DFT results

Formula & Space group & Case & Method & Remark & Result \\
\hline
SrCu & C2/m, No. 12 & - & PBEsol & - & volume 29.7 Å³/atom \\
Hf$_{2}$Ti$_{2}$Cr$_{3}$N$_{7}$ & R3m, No. 160 & - & PBEsol+DMFT & - & largest lasting moment of a d shell in the paramagnet 1.937 μB; largest instantaneous moment of a d shell 2.456 μB \\
NbMnCoGa (1 1 0) surface & F$\bar{4}$3m, No. 216 & 4.2-Å-thick slab & PBEsol & - & work function 4.38 eV \\
Mo$_{9}$NiSi$_{6}$ & C2, No. 5 & neutral point defect $\mathrm{V_{Mo}}$ (15-fold site), 32-atom supercell, referenced to the pure elements & optB88-vdW & doubtful: it includes the strain energy of another functional's geometry & defect formation energy 1.59 eV \\
ZnN$_{6}$ & C2, No. 5 & point defect $\mathrm{C_{N}}$ (site 6 of 8), doped with 8.33% carbon & TASK & - & net spin moment of the cell 1 μB; largest spin moment on one atom 0.513 μB \\
RhPdZnGa & P4mm & (110) surface, 8.6 Å film & HSE06 & - & density of states within about 0.2 eV of the Fermi level 0.264 states/eV per atom \\
Ga$_{2}$SeS & P$\bar{6}$m2, No. 187 & point defect $\mathrm{Hg_{Ga}}$ (site 2 of 4), substitution level 1/24 & LDA & - & theoretical widest gap near the Fermi level 0.489 eV; theoretical gap between filled and empty levels 0.000 eV \\
Ag$_{6}$Cu & R$\bar{3}$m, No. 166 & neutral point defect $\mathrm{Cu_{i}}$, Ag-rich environment, 28 atoms per supercell & PBEsol & - & defect formation energy 1.88 eV \\
BaMn$_{2}$Ge$_{2}$ (1 0 0) surface & I4/mmm, No. 139 & 4.0-Å-thick slab & SOGGA & - & net moment 1.29 μB/atom \\
Nb$_{3}$VTe$_{8}$ & R$\bar{3}$m, No. 166 & nanosheet, layer number N = 1 & r2SCAN+D3(BJ) & not the ground state; doubtful & work function 4.78 eV \\
La$_{2}$ScAg (1 1 0) surface & P4mm, No. 99 & 10.0-Å-thick slab & WC & doubtful: it includes the strain energy of another functional's geometry & surface energy 1.01 J/m2 \\
CaAuP & P6$_{3}$/mmc, No. 194 & point defect $\mathrm{Si_{P}}$, substitution level 1/8 & r²SCAN & - & substitution energy 0.66 eV \\
CaCu2S2 & P-3m1 & (11-20) surface, 3.8 Å film & HSE06+BSE & - & binding energy of the lowest direct exciton 1.018 eV; energy of the lowest bright exciton 1.365 eV \\
V5Ga3 & I-4m2 & neutral H interstitial, 32-atom cell, V-rich & r²SCAN & doubtful: the cell's symmetry or starting geometry may have kept it from a lower structure & defect formation energy 0.40 eV \\
Sn$_{2}$S$_{3}$Se & P3m1, No. 156 & - & r2SCAN+D3(BJ) & - & lattice constant a 3.701 Å; lattice constant c 24.09 Å \\
IrCu & - & (100) film, about 11 Å thick ({111} on the underlying cubic axes) & HISS & - & work function 4.85 eV \\